Relaxed structures from a DFT study of interstitial Li at the P core of the 90° Shockley partial in InP (F-43m)

They can include metastable forms and reference structures, such as a clean host or a free molecule. Learned potentials proposed many of the starting structures, and made any amorphous part.

The defect in the dipole's cell (In288LiP288, charge +1), relaxed in r2SCAN:
577
Lattice="20.4103 -20.5032 0.021 22.9027 20.5032 -0.0398 0 0 16.707" pbc="T T T"
In 18.708 -13.232 0.01
P 11.417 -10.655 0.025
P 21.137 -7.262 0.002
P 28.298 -7.27 0.001
In 8.951 -6.361 0.016
In 23.546 -6.4 0
In 30.697 -6.443 0.023
P 30.773 -3.872 0.01
P 37.692 -3.931 -0.003
P 8.852 -3.808 0.014
P 23.694 -3.838 -0.005
In 3.966 -2.979 0.006
In 18.93 -2.984 -0.003
P 19.364 -0.451 -0.009
In 1.112 0.426 0.006
In 8.184 0.406 0.034
P 36.896 2.934 0.022
P 22.071 2.99 -0.01
In 17.376 3.899 -0.005
In 24.483 3.868 -0.01
In 39.309 3.863 -0.016
P 17.441 6.443 0.004
P 24.598 6.421 -0.005
P 31.887 6.363 0.033
In 19.831 7.281 -0.005
In 27.014 7.272 0.003
In 34.305 7.273 0.007
P 12.646 9.788 -0.015
P 19.841 9.833 0.003
P 27.053 9.83 -0.005
In 15.04 10.619 0.031
In 22.236 10.691 -0.009
In 29.47 10.691 0.009
P 22.184 13.249 -0.014
P 29.44 13.25 -0.014
In 17.39 14.02 -0.005
In 24.588 14.104 -0.021
In 19.64 17.487 -0.03
P 3.533 -0.442 0.066
In 31.848 3.792 0.121
P 15.005 13.171 0.087
In 14.545 0.594 0.195
In 33.177 -3.124 0.294
P 33.927 -0.65 0.942
In 12.055 0.596 1.462
P 36.01 -0.634 1.747
P 12.754 -3.715 1.928
In 12.674 -6.291 2.03
P 30.049 -0.502 2.005
In 25.385 0.445 1.991
In 40.849 0.447 2.041
P 11.424 3.038 2.012
In 6.754 3.894 2.03
In 13.785 3.94 2.046
In 9.063 7.277 2.029
In 23.226 17.509 2.049
P 22.838 20.055 2.046
P 17.63 -17.508 2.095
In 20.042 -16.646 2.097
P 19.914 -14.093 2.094
P 27.08 -14.062 2.066
In 15.035 -13.256 2.101
In 22.322 -13.24 2.091
P 15.038 -10.681 2.094
P 22.285 -10.684 2.088
P 29.446 -10.683 2.076
In 31.856 -9.907 2.087
In 10.213 -9.751 2.118
In 17.467 -9.818 2.095
In 24.685 -9.823 2.088
P 31.843 -7.366 2.092
P 17.518 -7.254 2.099
P 24.719 -7.267 2.086
P 10.232 -7.17 2.103
In 19.945 -6.402 2.092
In 27.118 -6.427 2.085
P 27.224 -3.866 2.076
P 5.222 -3.815 2.107
P 20.099 -3.843 2.096
In 36.518 -3.153 2.103
In 22.522 -2.968 2.079
In 29.617 -3.046 2.096
In 7.646 -2.912 2.141
In 15.281 -2.925 2.058
P 15.906 -0.439 2.116
P 22.948 -0.427 2.057
In 4.783 0.43 2.131
In 18.279 0.426 2.107
P 4.388 2.976 2.069
P 18.508 2.983 2.083
P 25.711 2.992 2.061
In 35.543 3.734 2.093
In 28.16 3.828 2.075
In 20.898 3.854 2.084
P 35.51 6.326 2.071
P 21.005 6.411 2.086
P 28.244 6.393 2.081
P 13.839 6.474 2.081
In 30.674 7.244 2.132
In 16.244 7.259 2.092
In 23.403 7.281 2.086
P 16.245 9.806 2.114
P 23.437 9.839 2.083
P 30.708 9.822 2.094
In 18.634 10.659 2.092
In 25.845 10.7 2.083
P 18.584 13.213 2.093
P 25.812 13.26 2.072
In 20.971 14.082 2.076
In 28.228 14.129 2.078
P 20.838 16.64 2.058
In 34.225 -6.556 2.224
P 33.035 2.883 2.241
P 7.236 -0.375 2.252
P 34.171 -4.014 2.415
In 32.338 0.421 2.665
P 12.319 -0.417 3.854
In 28.824 0.425 4.037
In 37.093 0.426 3.996
In 11.646 -2.88 4.088
P 26.444 -0.441 4.13
P 39.565 -0.44 4.057
P 14.922 2.973 4.119
P 36.853 2.97 4.149
P 7.872 3.104 4.141
In 39.293 3.845 4.131
In 10.264 3.937 4.111
P 10.254 6.479 4.119
P 24.437 16.648 4.142
In 19.64 17.521 4.134
P 21.23 -17.52 4.182
In 23.631 -16.661 4.184
P 16.278 -14.101 4.18
P 23.506 -14.107 4.179
In 25.902 -13.253 4.172
In 18.702 -13.242 4.179
P 11.422 -10.672 4.195
P 18.678 -10.685 4.177
P 25.852 -10.701 4.174
In 28.249 -9.877 4.169
In 13.836 -9.758 4.172
In 21.093 -9.83 4.176
P 21.14 -7.272 4.175
P 28.246 -7.334 4.174
P 13.862 -7.178 4.151
In 30.658 -6.602 4.187
In 16.313 -6.36 4.183
In 23.544 -6.404 4.172
In 9.03 -6.23 4.194
P 30.639 -4.075 4.166
P 37.706 -3.909 4.205
P 16.433 -3.799 4.189
P 23.685 -3.847 4.166
P 9.066 -3.627 4.199
In 3.939 -2.99 4.184
In 18.899 -2.963 4.178
In 26.087 -2.989 4.162
P 3.536 -0.448 4.174
P 19.364 -0.433 4.234
In 1.134 0.432 4.151
In 14.716 0.401 4.193
In 21.791 0.438 4.176
P 29.358 2.945 4.183
P 22.091 2.988 4.165
In 17.31 3.829 4.162
In 24.506 3.858 4.155
P 17.407 6.389 4.18
P 24.618 6.42 4.165
P 31.881 6.355 4.242
In 19.801 7.249 4.173
In 34.309 7.249 4.163
In 12.651 7.283 4.168
In 27.033 7.283 4.166
P 12.639 9.824 4.174
P 19.827 9.805 4.177
P 27.081 9.85 4.165
In 15.049 10.604 4.211
In 22.221 10.676 4.171
In 29.501 10.734 4.175
P 22.174 13.234 4.164
P 29.51 13.314 4.159
In 17.394 14.036 4.189
In 24.576 14.093 4.157
In 31.843 3.78 4.324
P 15.028 13.146 4.265
In 8.36 0.587 4.381
In 32.924 -3.135 4.487
P 32.249 -0.642 5.129
In 10.845 0.588 5.652
P 30.17 -0.637 5.947
P 36.122 -0.506 6.136
In 40.822 0.431 6.146
In 29.579 -3.134 6.237
In 25.355 0.461 6.245
P 11.429 3.037 6.175
In 20.889 3.84 6.248
In 13.82 3.855 6.222
In 28.131 3.858 6.244
P 13.833 6.412 6.238
In 9.065 7.272 6.221
P 25.803 13.243 6.243
In 20.972 14.09 6.248
In 28.217 14.107 6.239
P 20.834 16.651 6.226
In 23.224 17.521 6.227
P 22.848 20.071 6.194
P 17.604 -17.519 6.259
In 20.025 -16.659 6.266
P 19.903 -14.103 6.269
P 27.08 -14.068 6.274
In 22.314 -13.25 6.268
In 15.077 -13.212 6.265
P 22.276 -10.693 6.267
P 29.447 -10.684 6.26
P 15.054 -10.65 6.255
In 31.851 -9.885 6.288
In 10.216 -9.756 6.279
In 17.483 -9.809 6.263
In 24.676 -9.832 6.259
P 17.531 -7.252 6.256
P 24.705 -7.277 6.263
P 31.843 -7.342 6.299
P 10.232 -7.174 6.278
In 27.106 -6.456 6.265
In 19.955 -6.402 6.261
In 12.673 -6.293 6.263
P 27.188 -3.9 6.261
P 5.202 -3.845 6.262
P 20.105 -3.847 6.255
P 12.742 -3.712 6.269
In 36.506 -3.057 6.274
In 22.527 -2.976 6.257
In 7.613 -2.919 6.264
In 15.249 -2.909 6.3
P 6.99 -0.433 6.314
P 22.953 -0.438 6.262
In 4.623 0.424 6.296
In 18.121 0.432 6.307
P 4.379 2.981 6.259
P 18.485 2.977 6.255
P 25.695 3.004 6.256
In 6.755 3.885 6.258
In 35.637 3.857 6.265
P 21 6.401 6.258
P 28.234 6.416 6.264
P 35.559 6.412 6.251
In 16.228 7.24 6.27
In 23.401 7.267 6.25
In 30.661 7.27 6.305
P 16.241 9.791 6.298
P 23.433 9.827 6.255
P 30.703 9.841 6.271
In 18.633 10.644 6.266
In 25.843 10.684 6.251
P 18.593 13.197 6.267
In 34.234 -6.541 6.366
P 15.661 -0.374 6.416
P 33.224 2.937 6.424
P 34.191 -3.994 6.481
In 33.844 0.46 6.81
P 10.573 -0.435 8.028
In 29.116 0.434 8.176
In 37.359 0.393 8.17
In 25.893 -13.204 8.347
P 25.87 -10.655 8.35
In 13.846 -9.79 8.349
In 28.275 -9.826 8.346
P 13.895 -7.224 8.328
In 16.337 -6.391 8.349
P 16.485 -3.839 8.345
P 23.693 -3.838 8.349
In 26.097 -2.964 8.341
In 11.271 -2.901 8.26
P 19.365 -0.451 8.345
P 39.743 -0.457 8.279
P 26.638 -0.434 8.259
In 21.766 0.442 8.329
P 36.892 2.935 8.319
P 7.931 2.981 8.323
P 22.072 2.99 8.342
P 29.398 2.974 8.318
P 15.001 3.106 8.334
In 10.292 3.892 8.275
In 17.376 3.899 8.348
In 24.485 3.867 8.338
In 39.307 3.864 8.315
P 10.252 6.439 8.301
P 24.598 6.421 8.347
In 12.654 7.244 8.326
In 19.831 7.281 8.349
In 34.305 7.272 8.332
P 12.646 9.788 8.339
P 27.053 9.829 8.347
In 22.236 10.692 8.343
P 22.184 13.249 8.337
P 29.441 13.25 8.338
In 17.39 14.02 8.35
In 24.588 14.104 8.332
P 24.455 16.66 8.314
In 19.64 17.487 8.321
P 21.212 -17.523 8.359
In 23.613 -16.659 8.363
P 16.283 -14.085 8.358
P 23.508 -14.1 8.357
In 18.708 -13.232 8.359
P 11.417 -10.656 8.374
P 18.676 -10.673 8.357
In 21.092 -9.821 8.355
P 21.136 -7.262 8.356
P 28.3 -7.269 8.354
In 8.951 -6.361 8.369
In 23.545 -6.4 8.353
In 30.699 -6.442 8.375
P 30.779 -3.871 8.361
P 37.692 -3.931 8.352
P 8.852 -3.809 8.368
In 3.965 -2.978 8.359
In 18.93 -2.984 8.35
P 3.533 -0.441 8.419
In 1.112 0.426 8.354
In 8.183 0.406 8.388
In 31.864 3.791 8.439
P 17.441 6.442 8.358
P 31.888 6.364 8.398
In 27.014 7.271 8.351
P 19.841 9.833 8.357
In 15.04 10.62 8.385
In 29.47 10.691 8.358
P 15.005 13.171 8.441
In 14.545 0.594 8.548
In 33.182 -3.108 8.636
P 33.93 -0.627 9.24
In 12.055 0.596 9.815
P 35.995 -0.625 10.099
P 12.754 -3.715 10.281
In 25.384 0.445 10.343
P 17.613 -17.509 10.442
In 20.035 -16.647 10.45
P 19.91 -14.095 10.446
P 27.08 -14.062 10.42
In 15.046 -13.246 10.446
In 22.32 -13.242 10.444
P 15.039 -10.675 10.446
P 22.283 -10.686 10.441
P 29.446 -10.682 10.43
In 31.856 -9.906 10.441
In 17.47 -9.816 10.448
In 24.683 -9.825 10.442
P 31.842 -7.364 10.446
P 24.716 -7.27 10.439
In 19.946 -6.402 10.446
In 27.115 -6.431 10.438
In 12.674 -6.291 10.383
P 27.217 -3.87 10.43
In 29.613 -3.063 10.445
In 22.522 -2.968 10.433
In 15.281 -2.925 10.411
P 30.003 -0.51 10.359
P 22.947 -0.427 10.411
In 40.86 0.448 10.379
P 4.388 2.976 10.424
P 11.424 3.038 10.366
P 18.508 2.982 10.436
P 25.705 2.992 10.415
In 28.149 3.832 10.419
In 35.6 3.789 10.368
In 6.754 3.895 10.385
In 13.786 3.94 10.399
In 20.898 3.854 10.436
P 21.005 6.411 10.439
P 28.24 6.396 10.434
P 35.511 6.355 10.417
P 13.84 6.474 10.434
In 9.063 7.277 10.382
In 16.244 7.26 10.446
In 23.402 7.281 10.437
P 23.437 9.84 10.435
P 30.705 9.829 10.448
In 18.634 10.659 10.447
In 25.845 10.701 10.434
P 18.584 13.215 10.448
P 25.812 13.261 10.425
In 20.972 14.08 10.428
In 28.228 14.13 10.43
P 20.839 16.638 10.408
In 23.228 17.507 10.402
P 22.845 20.055 10.398
In 10.214 -9.753 10.468
P 17.518 -7.253 10.453
P 10.232 -7.171 10.456
P 5.222 -3.815 10.459
P 20.099 -3.843 10.45
In 36.512 -3.147 10.452
In 7.646 -2.912 10.494
P 15.907 -0.44 10.47
In 4.783 0.43 10.484
In 18.279 0.426 10.46
In 30.665 7.254 10.48
P 16.245 9.806 10.468
In 34.224 -6.55 10.575
P 7.235 -0.375 10.606
P 33.042 2.867 10.623
P 34.166 -4.006 10.761
In 32.299 0.362 10.953
P 12.32 -0.417 12.207
In 37.155 0.393 12.347
In 11.646 -2.88 12.441
P 39.6 -0.447 12.411
In 28.814 0.421 12.408
P 21.224 -17.52 12.535
In 23.628 -16.661 12.537
P 16.268 -14.104 12.534
P 23.504 -14.107 12.533
In 25.901 -13.253 12.526
In 18.7 -13.247 12.533
P 11.421 -10.671 12.549
P 18.674 -10.689 12.531
P 25.852 -10.7 12.528
In 28.249 -9.876 12.523
In 13.837 -9.757 12.526
In 21.091 -9.833 12.53
P 21.138 -7.274 12.528
P 28.247 -7.332 12.528
P 13.861 -7.177 12.505
In 30.659 -6.599 12.541
In 16.313 -6.36 12.536
In 23.542 -6.406 12.525
In 9.03 -6.23 12.547
P 30.643 -4.07 12.52
P 16.432 -3.799 12.543
P 23.683 -3.849 12.521
In 3.94 -2.99 12.538
In 18.899 -2.963 12.531
In 26.085 -2.991 12.517
P 3.537 -0.448 12.528
P 26.435 -0.442 12.486
In 1.137 0.433 12.504
In 14.716 0.401 12.546
In 21.791 0.437 12.53
P 29.329 2.946 12.539
P 14.923 2.973 12.473
P 22.087 2.988 12.518
P 36.811 2.962 12.505
P 7.873 3.104 12.495
In 17.311 3.829 12.516
In 39.307 3.846 12.489
In 10.265 3.937 12.464
In 24.5 3.859 12.508
P 17.408 6.389 12.533
P 24.615 6.421 12.518
P 10.255 6.48 12.472
In 19.801 7.248 12.526
In 12.652 7.285 12.522
In 27.028 7.287 12.519
In 34.307 7.252 12.519
P 12.64 9.826 12.528
P 19.827 9.805 12.53
P 27.079 9.853 12.518
In 22.222 10.675 12.524
In 29.498 10.74 12.528
P 22.175 13.233 12.517
P 29.509 13.318 12.512
In 17.392 14.04 12.542
In 24.577 14.092 12.511
P 24.438 16.648 12.495
In 19.643 17.504 12.488
P 37.7 -3.9 12.557
P 9.066 -3.627 12.552
P 19.363 -0.433 12.588
Li 34.396 2.075 12.634
P 31.875 6.371 12.596
In 15.049 10.608 12.564
P 15.026 13.151 12.617
In 8.36 0.587 12.734
In 31.778 3.811 12.67
In 32.93 -3.134 12.839
P 32.263 -0.631 13.486
In 10.845 0.588 14.005
P 30.181 -0.628 14.306
P 36.103 -0.489 14.481
In 40.833 0.431 14.516
P 11.43 3.037 14.528
P 22.855 20.07 14.549
P 17.593 -17.522 14.621
In 20.021 -16.659 14.62
P 19.9 -14.104 14.624
P 27.08 -14.068 14.627
In 22.313 -13.251 14.622
In 15.087 -13.202 14.629
P 22.276 -10.693 14.621
P 29.448 -10.683 14.614
P 15.056 -10.644 14.611
In 31.852 -9.884 14.642
In 10.216 -9.756 14.636
In 17.486 -9.806 14.618
In 24.676 -9.832 14.613
P 17.531 -7.25 14.61
P 24.705 -7.277 14.617
P 10.232 -7.174 14.632
In 27.107 -6.454 14.618
In 19.955 -6.402 14.615
In 12.672 -6.293 14.618
P 27.191 -3.897 14.615
P 5.202 -3.844 14.616
P 20.105 -3.847 14.609
P 12.742 -3.712 14.623
In 29.583 -3.128 14.591
In 36.504 -3.05 14.63
In 22.526 -2.977 14.612
In 7.613 -2.919 14.618
P 22.951 -0.438 14.617
In 25.351 0.46 14.604
P 4.379 2.981 14.611
P 18.484 2.977 14.609
P 25.684 3.004 14.609
In 20.888 3.84 14.603
In 6.755 3.885 14.61
In 13.82 3.855 14.576
In 28.111 3.866 14.606
P 13.834 6.412 14.592
P 20.999 6.401 14.612
P 28.229 6.421 14.617
P 35.561 6.441 14.615
In 16.228 7.241 14.623
In 9.065 7.272 14.574
In 23.4 7.268 14.605
P 16.241 9.792 14.65
P 23.433 9.827 14.609
P 30.701 9.847 14.624
In 18.633 10.644 14.618
In 25.842 10.685 14.606
P 18.593 13.199 14.619
P 25.803 13.243 14.597
In 20.973 14.087 14.603
In 28.217 14.107 14.594
P 20.836 16.649 14.583
In 23.226 17.519 14.581
P 31.843 -7.34 14.653
In 34.235 -6.539 14.72
In 15.249 -2.909 14.654
P 6.991 -0.433 14.668
In 4.623 0.424 14.651
In 18.12 0.432 14.661
In 35.677 3.907 14.711
In 30.652 7.28 14.665
P 34.19 -3.989 14.838
P 15.66 -0.374 14.77
P 33.247 2.932 14.771
In 33.817 0.421 15.264
P 10.573 -0.435 16.382
In 29.12 0.432 16.548
In 37.358 0.397 16.52
In 11.271 -2.9 16.613
P 39.741 -0.458 16.636
P 26.641 -0.434 16.614
In 10.292 3.891 16.628
P 21.213 -17.523 16.71
In 23.614 -16.659 16.714
P 16.283 -14.085 16.719
P 23.508 -14.1 16.71
In 25.893 -13.204 16.7
P 18.676 -10.673 16.712
P 25.87 -10.655 16.703
In 13.846 -9.79 16.708
In 21.093 -9.821 16.71
In 28.274 -9.826 16.699
P 13.895 -7.224 16.682
In 16.337 -6.391 16.704
P 16.485 -3.839 16.699
In 26.099 -2.964 16.696
In 21.764 0.442 16.684
P 7.931 2.981 16.676
P 29.389 2.974 16.66
P 15.001 3.106 16.688
P 10.252 6.439 16.654
In 12.654 7.244 16.679
P 24.456 16.66 16.669
